Relaxed structures from a DFT study of one H2 molecule on free-standing monolayer h-BN with a 13-atom hole (the three rings about one B) whose 9 rim atoms each carry one H

They can include metastable forms, forms that only their symmetry keeps from distorting, and reference structures, such as a clean host or a free molecule. Many lattices were held, and may come from another functional. Learned potentials proposed many of the starting structures, and made any amorphous part.

A sheet (41 B, 11 H and 42 N atoms), relaxed in r2SCAN+rVV10:
94
Lattice="14.9898 8.6544 0 -14.9898 8.6544 0 0 0 14" pbc="T T F"
H 1.249 2.661 6.604
H -1.249 2.657 6.654
N -1.247 3.663 6.703
N 1.247 3.666 6.665
B 0 4.35 6.722
H -12.244 10.236 6.738
H -0.038 17.207 6.651
B 3.779 2.182 6.814
N 3.755 3.607 6.811
B -2.496 4.33 6.824
B 2.498 4.334 6.77
N 0 5.79 6.824
N -3.752 3.602 6.903
B -5 4.33 6.95
B 5.003 4.333 6.903
N -4.997 5.77 6.943
N -2.5 5.774 6.879
N 2.501 5.776 6.854
N 4.998 5.772 6.944
B -3.747 6.492 6.934
B -1.25 6.498 6.888
B 1.251 6.499 6.879
B 3.748 6.493 6.931
N -9.992 10.103 6.906
B -8.738 10.821 6.947
H -2.737 1.58 6.967
B -3.774 2.179 6.98
N -6.245 3.606 7.005
N 6.247 3.607 6.953
B -7.495 4.327 7.021
B 7.495 4.327 7.027
N -7.491 5.768 6.997
B -8.74 6.489 7.011
B -6.245 6.491 6.97
B 6.245 6.492 7.014
N -11.202 7.905 7.031
N -8.741 7.933 6.978
N -6.246 7.933 6.976
N -3.748 7.933 6.981
N -1.251 7.938 6.973
N 1.251 7.938 6.971
N 3.748 7.934 6.997
N 6.246 7.933 7.042
H -12.074 8.41 7.033
B -9.994 8.652 6.968
B -7.495 8.653 6.976
B -4.997 8.654 7
B -2.5 8.654 7.016
B 0 8.653 7.016
B 2.5 8.655 7.018
B 4.997 8.654 7.038
N -7.494 10.097 6.983
N -4.997 10.095 7.048
B -6.246 10.816 7.034
B 8.74 10.82 7.048
N -9.979 5.762 7.06
N 7.49 5.768 7.053
B -11.229 6.483 7.082
B 8.738 6.488 7.121
N 8.741 7.933 7.117
B 7.495 8.653 7.076
N -2.5 10.094 7.097
N 0 10.094 7.108
N 2.499 10.095 7.087
N 4.997 10.096 7.073
N 7.495 10.096 7.071
N 9.995 10.102 7.071
B -3.75 10.816 7.11
B 1.25 10.809 7.134
B 3.749 10.817 7.097
B 6.247 10.816 7.07
N -6.249 12.257 7.07
N 3.75 12.257 7.122
N 6.249 12.257 7.061
B -5.002 12.976 7.148
B 5.001 12.978 7.083
N 9.977 5.76 7.183
B 9.994 8.651 7.154
B -1.251 10.808 7.152
N -3.751 12.254 7.18
N 1.245 12.253 7.206
B 2.501 12.982 7.166
N 2.544 14.402 7.152
H 1.671 14.904 7.175
B 11.225 6.481 7.27
N 11.198 7.904 7.267
H 12.069 8.409 7.305
N -1.246 12.251 7.252
B 0 12.941 7.286
B -2.504 12.978 7.264
N -2.55 14.397 7.338
H 0.028 0.068 7.373
H 0.002 14.134 7.385
H -1.678 14.898 7.396

A sheet (41 B, 11 H and 42 N atoms), relaxed in r2SCAN+rVV10:
94
Lattice="14.9898 8.6544 0 -14.9898 8.6544 0 0 0 14" pbc="T T F"
H 1.252 2.663 6.248
H -1.25 2.657 6.309
N 1.248 3.668 6.315
B 3.782 2.183 6.441
N -1.247 3.662 6.37
B 2.499 4.335 6.419
B 0 4.35 6.384
H -12.241 10.238 6.352
N 3.757 3.608 6.452
B -2.496 4.329 6.505
N 0.001 5.79 6.494
N 2.502 5.777 6.512
B 1.251 6.499 6.543
N -9.991 10.104 6.533
N -3.751 3.601 6.593
N 6.248 3.608 6.607
B -4.999 4.329 6.635
B 5.004 4.333 6.556
N -4.996 5.769 6.624
N -2.499 5.772 6.563
N 4.999 5.772 6.607
B -6.244 6.49 6.639
B -3.746 6.491 6.617
B -1.249 6.497 6.565
B 3.748 6.494 6.593
N -11.202 7.905 6.627
N -8.74 7.933 6.615
N -6.245 7.933 6.641
N 1.251 7.938 6.637
H -12.073 8.411 6.619
B -9.993 8.652 6.587
B -7.494 8.653 6.627
N -7.493 10.096 6.635
B -8.736 10.821 6.591
H -2.735 1.579 6.682
B -3.773 2.178 6.683
N -6.244 3.605 6.686
B -7.494 4.327 6.688
B 7.496 4.327 6.696
N -9.979 5.761 6.689
N -7.49 5.767 6.656
N 7.491 5.768 6.732
B -11.229 6.484 6.686
B -8.739 6.489 6.653
B 6.246 6.492 6.688
N -3.747 7.932 6.662
N -1.25 7.937 6.65
N 3.749 7.934 6.661
N 6.246 7.933 6.721
B -4.996 8.653 6.674
B -2.499 8.654 6.695
B 0 8.653 6.685
B 2.5 8.655 6.679
B 4.998 8.654 6.708
N -4.997 10.094 6.72
N 2.499 10.095 6.741
N 4.998 10.096 6.738
B -6.246 10.816 6.7
B 6.247 10.816 6.739
B 8.741 10.819 6.738
N -6.249 12.256 6.744
N 6.25 12.257 6.72
B 5.001 12.978 6.724
N 2.543 14.402 6.743
H 1.669 14.903 6.744
B 8.738 6.488 6.814
N 8.741 7.933 6.815
B 7.495 8.653 6.763
N -2.5 10.093 6.775
N 0 10.094 6.772
N 7.496 10.096 6.754
N 9.996 10.102 6.775
B -3.75 10.815 6.788
B -1.251 10.808 6.823
B 1.25 10.81 6.786
B 3.749 10.817 6.75
N 1.245 12.254 6.842
N 3.75 12.257 6.762
B -5.003 12.975 6.835
B 2.501 12.982 6.787
N 9.976 5.759 6.882
B 9.994 8.651 6.864
N -3.752 12.253 6.865
N -1.246 12.251 6.923
B 0 12.942 6.936
B 11.223 6.479 6.982
N 11.196 7.903 6.991
H 12.068 8.405 7.038
B -2.505 12.977 6.952
H 0.003 14.136 7.028
N -2.553 14.395 7.047
H -1.681 14.897 7.106
H -0.03 16.868 7.721
H -0.245 0.271 7.752
